Computed values

## MgBeCd4Se2Te4 (No. 5), -1% uniaxial strain along [010]
r2SCAN meta-GGA results
longest center-to-vertex distance in the Cd coordination polyhedron: 2.822 Å
strain averaged over the two transverse directions: 0.383 %

## Li2CdGeSe2Te2 (No. 42), +1% biaxial strain in the (010) plane
HSE06 hybrid DFT results
longest center-to-vertex distance in the Cd coordination polyhedron: 2.823 Å
perpendicular strain ε⊥ along the (010) normal: -0.557 %

## BeCdSe2 (No. 8), at 1 GPa
r2SCAN meta-GGA results
longest center-to-vertex distance in the Cd coordination polyhedron: 2.630 Å
volume change: -1.539 %

## MgCdZn2S4 (No. 8), +2.4% biaxial strain in the (001) plane
r2SCAN meta-GGA results
longest center-to-vertex distance in the Cd coordination polyhedron: 2.554 Å
perpendicular strain ε⊥ along the (001) normal: -2.688 %

## CdZn7Se2Te6 (No. 25), +1.6% biaxial strain in the (010) plane
r2SCAN meta-GGA results
longest center-to-vertex distance in the Cd coordination polyhedron: 2.801 Å
perpendicular strain ε⊥ along the (010) normal: -1.092 %

## Cd4SSe3 (Pmn21)
HSE06 hybrid DFT results
longest center-to-vertex distance in the Cd coordination polyhedron: 2.664 Å

## Pb3CdTe4 (No. 47), +1% biaxial strain in the (001) plane
r2SCAN meta-GGA results
longest center-to-vertex distance in the Cd coordination polyhedron: 3.270 Å
perpendicular strain ε⊥ along the (001) normal: -0.661 %

## Ca2CdIBr5 (No. 8), +1.2% uniaxial strain along [010]
r2SCAN+D3(BJ) results
longest center-to-vertex distance in the Cd coordination polyhedron: 2.959 Å
strain averaged over the two transverse directions: -0.335 %

## Cd4Hg2S4TeSe (No. 1), +3% biaxial strain in the (001) plane
r2SCAN meta-GGA results
longest center-to-vertex distance in the Cd coordination polyhedron: 2.831 Å
perpendicular strain ε⊥ along the (001) normal: -2.790 %

## ZnCdSn2P3As (No. 1)
HSE06 hybrid DFT results
longest center-to-vertex distance in the Cd coordination polyhedron: 2.638 Å

## H2CdO2 (Cm), +2% biaxial strain in the (001) plane
r2SCAN meta-GGA results
longest center-to-vertex distance in the Cd coordination polyhedron: 2.430 Å
perpendicular strain ε⊥ along the (001) normal: -2.546 %

## Cd5Se3Te2 (Imm2)
HSE06 hybrid DFT results
longest center-to-vertex distance in the Cd coordination polyhedron: 2.839 Å

## MgCd2Se3 (No. 36), +1% biaxial strain in the (001) plane
HSE06 hybrid DFT results
longest center-to-vertex distance in the Cd coordination polyhedron: 2.672 Å
perpendicular strain ε⊥ along the (001) normal: -0.858 %

## Cs2CaCd2S4 (No. 12), +2.4% uniaxial strain along [100]
r2SCAN meta-GGA results
longest center-to-vertex distance in the Cd coordination polyhedron: 2.688 Å
strain averaged over the two transverse directions: -0.514 %

## Cu2CdSiS2Se2 (Fmm2)
HSE06 hybrid DFT results
longest center-to-vertex distance in the Cd coordination polyhedron: 2.631 Å

## Rh2CdHg3 (No. 65)
r2SCAN meta-GGA results
longest center-to-vertex distance in the Cd coordination polyhedron: 3.011 Å

## CdBe4S2Se3 (Imm2), +1.5% uniaxial strain along [010]
r2SCAN meta-GGA results
longest center-to-vertex distance in the Cd coordination polyhedron: 2.605 Å
strain averaged over the two transverse directions: -0.333 %

## SrCdCu4O6 (No. 25)
r2SCAN meta-GGA results
longest center-to-vertex distance in the Cd coordination polyhedron: 2.569 Å

## CdHg4Se3Te2 (No. 44)
r2SCAN meta-GGA results
longest center-to-vertex distance in the Cd coordination polyhedron: 2.817 Å

## MgCd5S6 (No. 8), -2.4% biaxial strain in the (010) plane
r2SCAN meta-GGA results
longest center-to-vertex distance in the Cd coordination polyhedron: 2.539 Å
perpendicular strain ε⊥ along the (010) normal: 2.537 %

## CdHg2ZnS4 (No. 8), -0.5% uniaxial strain along [100]
HSE06 hybrid DFT results
longest center-to-vertex distance in the Cd coordination polyhedron: 2.541 Å
strain averaged over the two transverse directions: 0.157 %

## PbCd4Se5 (No. 44)
HSE06 hybrid DFT results
longest center-to-vertex distance in the Cd coordination polyhedron: 2.713 Å

## wurtzite-stannite Cu2CdSiS4, at 5 GPa
r2SCAN meta-GGA results
longest center-to-vertex distance in the Cd coordination polyhedron: 2.513 Å
volume change: -5.315 %

## NaLiCdO2 (No. 12), +1.5% biaxial strain in the (001) plane
HSE06 hybrid DFT results
longest center-to-vertex distance in the Cd coordination polyhedron: 2.159 Å
perpendicular strain ε⊥ along the (001) normal: -1.022 %